r2SCAN+rVV10 run on orthorhombic ScAlTe3 (space group Ama2, orthorhombic) finished: monolayer electron affinity = 4.42 eV, out-of-plane distance between a layer's outermost nuclei = 8.32 Å, repeat distance per layer in the bulk = 11.67 Å, distance of closest approach between atoms of different layers = 4.00 Å
r2SCAN+rVV10 with HSE06 band edges run on tetragonal BeCdSn2As4 (space group I-4, tetragonal), tin-on-beryllium antisite defect (Sn_Be), at the allowed chemical potentials that minimize its formation energy (remark: further charges may be stable) finished: E_form at the VBM (q = +2) = -0.21 eV, E_form at the VBM (q = +1) = 0.60 eV, E_form at the VBM (q = 0) = 1.43 eV
r2SCAN with HSE06 band edges run on tetragonal SrLa2S2F4 (space group I4/mmm, tetragonal), hydrogen in an interstitial position (H_i) finished: (+1/−1) transition level above the valence band = 1.93 eV, (+1/−1) transition level below the conduction band = 0.81 eV
r2SCAN+rVV10 run on monoclinic ordered ZrSe1.5S1.5 (space group Pm, monoclinic) finished: theoretical monolayer band gap = 0.95 eV
r2SCAN+rVV10 run on triclinic C22H24CuN4O4(11-1) surface (space group P-1, triclinic), outermost layer O (out of CONH), subsurface half a plane of C2O2H4, 2 C, CH3, CNH (out of CONH) and CH, from the bulk band edges finished: E_vac − E_VBM = 6.40 eV
RPA+ on HSE06's orbitals run on rocksalt RbCl, pair of cation and anion vacancies (Schottky defect) finished: formation energy in the dilute limit (unbound, fully charged defects) = 2.36 eV
HSE06 run on ZB GaAs, pair made of a substitutional indium impurity at the gallium site and a substitutional silicon impurity at the arsenic site (In_Ga–Si_As) finished: magnetic moment (q = -1) = 0 μ_B
r2SCAN run on ThCr2Si2-type PrCo2P2(001) surface, outermost layer P, subsurface 2 Co and, on the other side, outermost layer Pr, subsurface P finished: mean surface energy γ = 1.28 J m-2, average of the principal surface stresses (mean of both faces, tension positive) = 0.8 N/m